DFT results

strontium palladium copper silicide (Sr2PdCu6Si) (R-3m, no. 166) by r²SCAN → interband ε2 (3 eV) 6.7, interband ε2 (5 eV) 4.5
strontium copper gold arsenide (Sr2CuAu3As4) (P-4m2, no. 115) by r²SCAN → interband ε2 (3 eV) 12, interband ε2 (5 eV) 7.8
vanadium tungsten silicide (V2WSi2) (P4/mbm, no. 127) by r²SCAN → interband ε2 (3 eV) 17, interband ε2 (5 eV) 9.6
LaIn7 (Fm-3m) by r²SCAN → interband ε2 (3 eV) 8.9, interband ε2 (5 eV) 3.7
Ba-Rh-Pd-Sn compound BaRhPdSn2 (P4/nmm, no. 129) by r²SCAN → interband ε2 (0.5 eV) 34, interband ε2 (0.75 eV) 46, interband ε2 (1 eV) 36, interband ε2 (1.25 eV) 32, interband ε2 (1.5 eV) 24, interband ε2 (2 eV) 12
Mg-Ni-Sn compound MgNi2Sn (Fm-3m, no. 225) by r²SCAN → interband ε2 (0.5 eV) 6.5, interband ε2 (0.75 eV) 2.9, interband ε2 (1 eV) 3.9, interband ε2 (1.25 eV) 5.0, interband ε2 (1.5 eV) 6.7, interband ε2 (2 eV) 9.3
rhodium platinum antimonide (RhPtSb) (F-43m, no. 216) by r²SCAN → interband ε2 (0.5 eV) 30, interband ε2 (0.75 eV) 32, interband ε2 (1 eV) 26, interband ε2 (1.25 eV) 24, interband ε2 (1.5 eV) 24, interband ε2 (2 eV) 11
Y4Ru2Au (R-3m) by r²SCAN → interband ε2 (3 eV) 11, interband ε2 (5 eV) 8.1
Ni5Rh2Cu (I4/mmm) by r²SCAN → interband ε2 (0.5 eV) 118, interband ε2 (0.75 eV) 81, interband ε2 (1 eV) 59, interband ε2 (1.25 eV) 46, interband ε2 (1.5 eV) 35, interband ε2 (2 eV) 22
Ta-Ru-Rh compound Ta2RuRh (I4/mmm, no. 139) by r²SCAN → interband ε2 (0.5 eV) 33, interband ε2 (0.75 eV) 13, interband ε2 (1 eV) 11, interband ε2 (1.25 eV) 12, interband ε2 (1.5 eV) 15, interband ε2 (2 eV) 25
iridium indium boride (Ir2InB2) (I4/mmm, no. 139) by r²SCAN → interband ε2 (0.5 eV) 28, interband ε2 (0.75 eV) 21, interband ε2 (1 eV) 17, interband ε2 (1.25 eV) 14, interband ε2 (1.5 eV) 13, interband ε2 (2 eV) 14
Au5Ga4 (I4/m) by r²SCAN → interband ε2 (3 eV) 10, interband ε2 (5 eV) 4.6
Sn2SbO6 (P4_2/mnm, no. 136) by r²SCAN → interband ε2 (0.5 eV) 7.4, interband ε2 (0.75 eV) 2.0, interband ε2 (1 eV) 0.74, interband ε2 (1.25 eV) 0.30, interband ε2 (1.5 eV) 0.18, interband ε2 (2 eV) 3.1
tantalum niobium germanide (Ta4NbGe3) (I4/mcm, no. 140) by r²SCAN → interband ε2 (3 eV) 16, interband ε2 (5 eV) 12
Ba-Au-In compound Ba3Au2In9 (Immm, no. 71) by r²SCAN → interband ε2 (3 eV) 11, interband ε2 (5 eV) 4.3
Y3PdAl5 (P-62m) by r²SCAN → interband ε2 (0.5 eV) 36, interband ε2 (0.75 eV) 26, interband ε2 (1 eV) 23, interband ε2 (1.25 eV) 23, interband ε2 (1.5 eV) 26, interband ε2 (2 eV) 22
Sr2Zn3Al5 (Ibam) by r²SCAN → interband ε2 (0.5 eV) 33, interband ε2 (0.75 eV) 23, interband ε2 (1 eV) 14, interband ε2 (1.25 eV) 12, interband ε2 (1.5 eV) 20, interband ε2 (2 eV) 23
Ta-Ga-Al compound Ta2Ga2Al (C2/c, no. 15) by r²SCAN → interband ε2 (0.5 eV) 51, interband ε2 (0.75 eV) 31, interband ε2 (1 eV) 26, interband ε2 (1.25 eV) 25, interband ε2 (1.5 eV) 24, interband ε2 (2 eV) 20
Ag-Al compound Ag5Al4 (C2/m, no. 12) by r²SCAN → interband ε2 (3 eV) 12, interband ε2 (5 eV) 2.9
Ni-Cu-Al compound Ni5CuAl2 (I4/mmm, no. 139) by r²SCAN → interband ε2 (3 eV) 9.8, interband ε2 (5 eV) 8.1
Sn3Ir2NiSc2La (Amm2, no. 38) by r²SCAN → interband ε2 (3 eV) 17, interband ε2 (5 eV) 9.5
CaPd2Au (R-3m) by r²SCAN → interband ε2 (3 eV) 9.5, interband ε2 (5 eV) 4.7
zirconium tantalum nitride (ZrTa2N4) (Cmcm, no. 63) by r²SCAN → interband ε2 (3 eV) 3.3, interband ε2 (5 eV) 8.5
Y5As4Se (Immm, no. 71) by r²SCAN → interband ε2 (3 eV) 9.2, interband ε2 (5 eV) 9.2
Mg-Rh-Au compound Mg2RhAu3 (Pm, no. 6) by r²SCAN → interband ε2 (0.5 eV) 85, interband ε2 (0.75 eV) 38, interband ε2 (1 eV) 22, interband ε2 (1.25 eV) 21, interband ε2 (1.5 eV) 21, interband ε2 (2 eV) 19
lanthanum tin antimonide (La5SnSb4) (I4/m, no. 87) by r2SCAN+rVV10 → interband ε2 (0.5 eV) 14, interband ε2 (0.75 eV) 16, interband ε2 (1 eV) 13, interband ε2 (1.25 eV) 11, interband ε2 (1.5 eV) 9.1, interband ε2 (2 eV) 8.4
CmRhIr (Imma, no. 74) by r²SCAN → interband ε2 (0.5 eV) 80, interband ε2 (0.75 eV) 72, interband ε2 (1 eV) 62, interband ε2 (1.25 eV) 57, interband ε2 (1.5 eV) 44, interband ε2 (2 eV) 29
lanthanum rhodium selenide (LaRhSe) (P3m1, no. 156) by r²SCAN → interband ε2 (0.5 eV) 4.8, interband ε2 (0.75 eV) 4.6, interband ε2 (1 eV) 4.7, interband ε2 (1.25 eV) 19, interband ε2 (1.5 eV) 20, interband ε2 (2 eV) 17
Mg-Pd-Ga compound Mg3Pd2Ga4 (C2/m, no. 12) by r²SCAN → interband ε2 (0.5 eV) 62, interband ε2 (0.75 eV) 39, interband ε2 (1 eV) 31, interband ε2 (1.25 eV) 30, interband ε2 (1.5 eV) 26, interband ε2 (2 eV) 23
scandium molybdenum boride (Sc3MoB7) (Cmcm, no. 63) by r²SCAN → interband ε2 (0.5 eV) 57, interband ε2 (0.75 eV) 27, interband ε2 (1 eV) 29, interband ε2 (1.25 eV) 24, interband ε2 (1.5 eV) 17, interband ε2 (2 eV) 16
Sc-Ni-Zn compound ScNiZn11 (C2/m, no. 12) by r²SCAN → interband ε2 (3 eV) 22, interband ε2 (5 eV) 6.3
MgTi2Ni3 (P4/mmm) by r²SCAN → interband ε2 (0.5 eV) 73, interband ε2 (0.75 eV) 45, interband ε2 (1 eV) 24, interband ε2 (1.25 eV) 16, interband ε2 (1.5 eV) 14, interband ε2 (2 eV) 12